Q: What does r²SCAN give for barium niobium zirconium oxide (Ba2NbZrO6) in P4/mmm?
A: The formation enthalpy is -3.3 eV per atom.

Q: What does GGA-PBEsol give for Zr3Si3N8 in P-6?
A: The formation enthalpy is -1.2 eV per atom.

Task: estimate the GGA-PBEsol result for molybdenum carbide (Mo6C5) in C2/m.
Answer: formation enthalpy 0.0 eV per atom

Task: estimate the rev-vdW-DF2 result for WSnS2Te2 in Cm (remark: doubtful: it includes the strain energy of another functional's geometry).
Answer: formation enthalpy -0.2 eV per atom

Task: estimate the LAK result for manganese indium aluminum boride (Mn4InAlB4) in Cmmm (remark: doubtful: it includes the strain energy of another functional's geometry).
Answer: formation enthalpy -0.1 eV per atom

Q: What does GGA-PBE give for BaNiZn in Pnma?
A: The formation enthalpy is -0.1 eV per atom.

Q: What does GGA-PBEsol give for potassium gold copper oxide (K2AuCuO4) in Amm2?
A: The formation enthalpy is -0.9 eV per atom.

Q: What does GGA-PBE give for WSi3O8 in Pmm2?
A: The formation enthalpy is -2.2 eV per atom.